Computed values

Within DD-PBE0 on HSE06 geometries, Pd replacing Ga in zinc blende GaAs (charge 0, spin 3/2, about Td symmetry, nucleus: As with 4 Ga at 2.45 to 2.46 Å, 6.18 Å from the atom with the most spin, mean of 12 alike) (remark: the ground state is unsure; the isotropic part lacks core polarization) is found to have an isotropic part of the ⁷⁵As hyperfine interaction of 12.3 MHz and a ⁷⁵As dipolar hyperfine coupling A_dip (A∥ = A_iso + 2A_dip) of 4.09 MHz.